Calculated properties

Calculations on the Langmuir–Hinshelwood reaction between Al(CH3CH(CH2)CH3)3* and RuF5* yielding Al(CH3CH(CH2)CH3)3F* and RuF4* on the Al/Ru-terminated RuAl(110) slab with rev-vdW-DF2 (remark: close to its periodic image, so may depend on the cell's size; further bonds break past the saddle) yield a stretched Ru-F bond length in the TS geometry (bond breaking) of 2.15 Å, an Al-F bond length in the transition state (forming bond) of 3.04 Å, a ν_imag of the transition state (magnitude, slab frozen) of 129 cm⁻¹, a q_ads(TS), net Bader charge of -2.36 e and a ZPVE correction to the forward barrier height of 0.01 eV.